First-principles data

According to r2SCAN meta-GGA, MgVPt6 [P4/mmm] has an avg. Bader vol. (Mg) of 5.0 Å3, an avg. Bader vol. (V) of 8.9 Å3 and an avg. Bader vol. (Pt) of 17.6 Å3.

At the r2SCAN meta-GGA level, ZrCu2Zn9 [I41/amd, no. 141] shows an avg. Bader vol. (Zr) of 17.1 Å3, an avg. Bader vol. (Cu) of 13.2 Å3 and an avg. Bader vol. (Zn) of 14.0 Å3.

At the r2SCAN meta-GGA level, ScTiPt2Cu2Al2 [P-4m2, no. 115] shows a stiffness matrix element C11 of 257 GPa, a stiffness matrix element C12 of 80.3 GPa, a stiffness matrix element C13 of 141 GPa, a stiffness matrix element C33 of 189 GPa, a stiffness matrix element C44 of 68.4 GPa and a stiffness matrix element C66 of 21.5 GPa.

According to HSE06 hybrid DFT, Na2GdF6 [P321, no. 150] has a computed direct band gap of 0.50 eV.